First-principles data

At the the study of adsorption in HSE06+D4 (starting from r2SCAN's structures) level, a (001)-oriented tetragonal Ga2MgZr2 surface (P4/mbm, tetragonal) shows an adsorption energy of N by HSE06+D4 of -3.88 eV.
According to r2SCAN, SrCaLaBiO6 (Pc) has a static dielectric constant of 19.1.
According to r2SCAN, C14 CdCu2 has a shear modulus of 33 GPa and a Young's modulus of 90 GPa.
According to LDA, trigonal CHf2 (P-3m1, trigonal) has a bulk modulus of 147 GPa.
At the r2SCAN level, Be15CrO16 (Cm) shows a shear modulus of 138 GPa and a Young's modulus of 341 GPa.
At the r2SCAN level, a (01-18)-oriented rhombohedral InMn2Pd4Sb surface (R-3m, rhombohedral) shows a work function of 4.46 eV.
At the r2SCAN level, hexagonal P12Ru19Sc5 (P-62m, hexagonal) shows a net magnetic moment of 0.00 μB per atom.
According to r2SCAN, LaMg6Ag4 (P-6m2) has a formation energy of -0.20 eV per atom.
At the r2SCAN level, rhombohedral La4Pt3 (R-3c, rhombohedral) shows a volume of 27.9 Å³ per atom.
At the GW (G0W0 from r2SCAN) level, monoclinic lithium beryllium silicate (Pc, monoclinic) shows a calculated band gap of 9.85 eV.
According to r2SCAN, LiAg23S8F8 (P1) has a density of 6.77 g/cm³, an energy above competing phases of 22 meV/atom and a cohesive energy of 3.09 eV/atom.
According to r2SCAN+rVV10, IrSbTe (P213) has a net magnetic moment of 0.00 μB per atom.
At the r2SCAN level, a (001)-oriented monoclinic Al3FeRh6 surface (P21/m, monoclinic) shows a surface energy of 2.33 J/m².
According to r2SCAN+U, triclinic Fe4O24P7 (P-1, triclinic) has a density of 3.09 g/cm³ and an energy above competing phases of 29 meV/atom.
According to HSEsol, cubic Ge26PbTe27 (Fm-3m, cubic) has a net magnetic moment of 0.00 μB per atom.
According to HSE06, TlBiS2 (R-3m) has a net magnetic moment of 0.00 μB per atom.
At the HSE06 level, orthorhombic Cd2HgSSe2 (Cmc21, orthorhombic) shows a calculated least direct gap of 1.20 eV.
According to r2SCAN, a (310)-oriented tetragonal Ge2MgY2 surface (P4/mbm, tetragonal) has a work function of 3.61 eV.
At the r2SCAN+rVV10 level, triclinic C6CrF26IrO6Sb4 (P1, triclinic) (remark: the magnetic order is undecided) shows a net magnetic moment of 0.07 μB per atom.
At the RPBE level, a (100)-oriented tetragonal CaCu4Sn2 surface (I4/mcm, tetragonal) shows an adsorption energy of H by RPBE of 0.05 eV, an adsorption energy of OH by RPBE of -0.78 eV and an adsorption energy of H less that of OH by RPBE of 0.84 eV.
According to HSE06, Pb4Bi2S7 (R-3m) has a calculated least direct gap of 1.01 eV.
At the r2SCAN level, tetragonal NiRh3Sc4 (P4/mmm, tetragonal) shows a bulk modulus of 141 GPa.
At the the study of a defect (r2SCAN+rVV10, against HSE06's band edges, with one trapped carrier's self-interaction removed) level, arsenic substituting for selenium in orthorhombic HgSe4SiSr (Ama2, orthorhombic) shows a defect's formation energy in mid-gap, under the growth that favours it of 0.72 eV.
At the r2SCAN level, a neutral oxygen-site vacancy in wolframite-type zinc tungsten oxide (oxygen chemical potential at its upper limit) shows a formation energy of 5.24 eV.